First-principles data

| Compound | Space group | System | Theory | Result |
|---|---|---|---|---|
| corundum (Al2O3) | - | - | r2SCAN | position of the hole polaron level relative to the valence band edge 2.34 eV; self-trapping energy E_ST of a hole 0.80 eV |
| In2AsP | P-4m2 | (112) surface | the study of adsorption in HSE06 (starting from r2SCAN+rVV10's structures) | hybrid-DFT (HSE06) adsorption energy for *H 0.29 eV |
| AuHf8Ti15O48 | Cm | - | HSE06 | theoretical bandgap 2.10 eV |
| HgZn26O27 (110) surface | F-43m, #216 | - | r2SCAN | VBM depth below vacuum 6.08 eV |
| CTe7S16 | R-3m | - | HSE06+D3 | formation energy 0.42 eV per atom |
| Y6N5 | C2/m | - | r2SCAN | crystal elongation from the Wulff construction 1.01; Wulff shape flatness 1.002; percentage of total facet area from the dominant form in the equilibrium morphology 66 %; average surface energy γ_avg of the Wulff particle 1.10 J m-2; ΔE_f (5 nm particle) -1.606 eV per atom; Wulff crystal sphericity 0.81 |
| L12 VIr3 (110) surface | - | - | r2SCAN | WF 4.61 eV |
| PaTaO5 | C2/c, #15 | - | HSE06 | theoretical bandgap 4.42 eV |
| Ca2Zn7 | R-3m, #166 | - | r2SCAN | magnetic moment 0.00 Bohr magnetons per atom |
| 2H-SiC | - | vanadium dopant on a silicon site | the study of a defect (r2SCAN, against HSE06's band edges) | mid-gap defect formation energy in the most favourable chemical-potential limit 2.72 eV |
| Y2RhGa8 (112) surface | P4/mmm, #123 | - | r2SCAN | WF 4.04 eV |
| Mg9In | P-6m2, #187 | - | r2SCAN | K_0 41 GPa |
| ZnNi2O4 | I41/a | - | r2SCAN | crystallographic density D_x 5.99 g/cm³; E_hull (compound itself excluded from the hull) -36 meV/atom; crystal binding energy relative to isolated atoms 4.44 eV per atom |
| LaPO | Cmcm, #63 | - | r2SCAN | volume per atom 19.0 Å3/atom |
| ScTeSe2 | Cmcm, #63 | - | r2SCAN+D4 | formation energy -0.94 eV per atom |
| Y7In3N2 | Cmmm | - | r2SCAN+rVV10 | shear modulus 54 GPa; tensile modulus 132 GPa |